Calculated properties

According to DFT-r2SCAN, barium hexafluorozirconate (R-3m) has a Ba 5p PDOS per atom integrated over occupied states of 6.0, a centroid of the occupied Ba 5p PDOS (E_VBM = 0) of -8.47 eV, a Zr 4d PDOS per atom integrated over occupied states of 1.5, a centroid of the occupied Zr 4d PDOS (E_VBM = 0) of -2.48 eV, a F 2p PDOS per atom integrated over occupied states of 5.6 and a centroid of the occupied F 2p PDOS (E_VBM = 0) of -1.41 eV.
At the DFT-r2SCAN level, CaCoRhB2 (I-4m2) shows a calculated bandgap of 0.00 eV.
At the DFT-r2SCAN level, TiV2Mo5 (I4/mmm) shows a Mo–Mo nearest-neighbor distance of 2.69 angstrom, a Ti–Mo nearest-neighbor distance of 2.69 angstrom and a V–Mo nearest-neighbor distance of 2.69 angstrom.
According to DFT-r2SCAN, MgZr5Ru4 (P4/mmm) has a Zr–Ru nearest-neighbor distance of 2.81 angstrom and a Mg–Zr nearest-neighbor distance of 3.05 angstrom.
At the DFT-r2SCAN level, Ta2WMn (Fm-3m) shows an enthalpy of formation of -0.03 eV per atom.
At the r2SCAN shifted to the HSE06 gap level, Cs2KMg2F7 (I4/mmm) shows a static index of refraction (electronic only) of 1.49, a high-frequency dielectric constant of 2.22, an index of refraction n for 589 nm light of 1.50, a birefringence in the long-wavelength limit of 0.002, a birefringence (λ = 589 nm) of 0.003 and an Abbe's number of 95.
At the r2SCAN+rVV10 level, CsCePdS3 (P21/m) shows a ratio of absorption cross-section to particle volume for a small sphere suspended in water at wavelengths of 400 to 700 nm of 11 μm²/μm³ and a ratio of absorption cross-section to particle volume for a small sphere suspended in water at wavelengths of 700 to 1350 nm of 5.2 μm²/μm³.
According to DFT-r2SCAN, VMn2NiP2 (Pmc21) has an enthalpy of formation of -0.68 eV per atom.